{"compound": "CsSnF3", "space_group": "R3c", "system": "on the lattice of CsPbF3", "method": "PBEsol", "CBM effective mass [mₑ]": 0.83}
{"compound": "TiTa2NiSi4", "space_group": "Pmm2", "system": "under 1.5 GPa pressure", "method": "BEEF-vdW", "N(E) within ~0.2 eV of EF [states/eV per atom]": 0.656}